DFT (LDA) run on ordered Ba0.5Ca0.5NbO3 [P4/mmm] (remark: doubtful) finished: density of states within about 0.2 eV of the Fermi energy = 0.244 states/eV per atom
DFT-PBEsol run on ordered FeSe0.5Te0.5, 2D sheet (remark: doubtful) finished: density of states within about 0.2 eV of the Fermi energy = 0.486 states/eV per atom, near-EF spin polarization = -30.78 %
SCAN run on PtVGeSi [Pm] finished: density of states within about 0.2 eV of the Fermi energy = 0.559 states/eV per atom
DFT (r2SCAN) run on aluminium antimonide [Cm], initialized in the P1 phase finished: density of states within about 0.2 eV of the Fermi energy = 0.444 states/eV per atom